According to transition-state theory on ωB97M-V//r2SCAN+rVV10, the reaction O-H* + HfCl4 → O-HfCl3* + HCl at a full inhibitor layer of benzoic acid (bound by PhCOOH + OH* → C7H5O2* + H2O; 3.4 per nm²), less one molecule per cell, on a-SiO2 slab with 4.1 surface OH per nm² (A = 1.45 nm², P = 10 Pa) (remark: not checked against measurements; one patch of a glass that a learned potential made; the slab has a lower form; with estimated vibrations) has a log10 of the site-normalized net reaction rate in s⁻¹ at 150 °C, with competing channels neglected of 0.2, a log10 of the site-normalized net reaction rate in s⁻¹ at 250 °C, with competing channels neglected of 2.7 and a log10 of the site-normalized net reaction rate in s⁻¹ at 350 °C, with competing channels neglected of 3.4. At the r2SCAN+rVV10 level, the reaction AlH3(NMe3) → AlH3* + NMe3* (AlH3(NMe3) = trihydrido(trimethylamine)aluminium) on TiN(100) (clean surface) (in-plane cell area 1.16 nm²) (remark: its electronic state is in doubt; the saddle may be that of another motion) shows a q_B(reacting Al, TS) from Bader charge analysis of 2.34 e and a q_B(reacting N, TS) from Bader charge analysis of -1.04 e. At the transition-state theory on optB88-vdW//r2SCAN+rVV10 level, the reaction Hf(NMe2)4 → C8H23HfN4* + H* (by C-H scission; Hf(NMe2)4 = tetrakis(dimethylamido)hafnium) at a full inhibitor layer of dichlorodimethylsilane (bound by SiMe2Cl2 → SiC2H6* + 2 Cl*; 2.0 per nm²), less one molecule per cell, on bare W(110) (1.48 nm² cell, gas at 10 Pa) (remark: not checked against measurements; with estimated vibrations) shows an Arrhenius parameter E_a for the rate constant from the adsorbed state at 250 °C of 0.21 eV, a log k (base 10, k in s⁻¹) for the surface reaction from the adsorbed state at 250 °C of 6.5, a log10 of the reverse rate constant in s⁻¹ at 250 °C of 10.1 and a log10 of the reaction probability at 250 °C of -2.9. At the HSE06-D3(BJ)//r2SCAN+rVV10 level, tetraisopropoxohafnium adsorbed on a full inhibitor layer of aniline (bound by aniline + OH* → C6H6N* + H2O; 4.2 per nm²) on a-HfO2 slab with 6.7 surface OH per nm² (in-plane cell area 1.19 nm²) (remark: not checked against measurements; crowded by its periodic images; one patch of a glass that a learned potential made) shows an energy change on adsorption of the intact molecule (negative if bound) of -1.05 eV.